Crystal & Case & Functional & Remark & Vacuum level at the polarization's positive face minus that at its negative face [eV] \\
\hline
a free-standing (101) film of 8 cation layers cut from polar orthorhombic (Pca21) ZrO2 & polar axis c, at +3% biaxial strain, with 1 × (OH⁻ added on the positive face and H⁺ added on the negative face) per 39 Å² cell & LDA on r²SCAN+rVV10 geometries & not checked against measurements; sensitive to the arrangement of H & 1.36 \\
free-standing HfO2 slab (parent phase: polar orthorhombic Pca21, orientation: (101), cation layers: 8) & polar axis c, with 3 HF taken up on each face per 36 Å² cell & PBEsol on r²SCAN+rVV10 geometries & not checked against measurements; it may have no barrier to the lower form; sensitive to the arrangement of H; only metastable & -1.94 \\